First-principles data

interfacial Si dangling bond (O₂Si back-bonds) at the Si(110)/SiO2 interface, 1.4 Å into the amorphous SiO2 from interface 1, total charge 0, reaction: Si-H + H′2 → Si-H′ + HH′ by HSE06 hybrid DFT (remark: one path at one site in one model; this method missed its lab check) => E_IS − [E(neutral passivated site) + E(H2, gas)] 0.52 eV, E_TS − [E(neutral passivated site) + E(H2, gas)] 2.51 eV, FS energy vs. lone neutral passivated center and H2(g) 0.09 eV
near-interface N dangling bond back-bonded to two Si and one Ga for Si3N4 on polar Al0.25Ga0.75N faces, 1.1 Å into the amorphous Si3N4 from interface 1, the metal face, (0001), of Al0.25Ga0.75N against Si3N4, total charge 0, reaction: N-H + H′2 → N-H′ + HH′ by r²SCAN+rVV10 (remark: one path at one site in one model; an end point may not be fully relaxed; the path dips below its start; not checked against measurements) => E_IS − [E(neutral passivated site) + E(H2, gas)] 1.83 eV
near-interface Si dangling-bond defect backed by one N and two C at nitrided SiO2 on 4H-SiC(11-20), 0.6 Å into the 4H-SiC from interface 1, total charge 0, reaction: Si-H + H′2 → Si-H′ + HH′ by r²SCAN+rVV10 (remark: one path at one site in one model; an end point may not be fully relaxed; the same calculation in HSE06 missed its lab check) => E_IS − [E(neutral passivated site) + E(H2, gas)] 0.37 eV, E_TS − [E(neutral passivated site) + E(H2, gas)] 2.46 eV, FS energy vs. lone neutral passivated center and H2(g) 0.70 eV
•N=Si2 center near the Si3N4 interface with polar GaN surfaces, 2.7 Å into the amorphous Si3N4 from interface 1, the Ga face, (0001), of GaN against Si3N4, total charge 0, reaction: N-H + H′2 → N-H′ + HH′ by r2SCAN meta-GGA (remark: one path at one site in one model; the bonds that change differ from those named; not checked against measurements) => E_IS − [E(neutral passivated site) + E(H2, gas)] 1.91 eV, FS energy vs. lone neutral passivated center and H2(g) 0.82 eV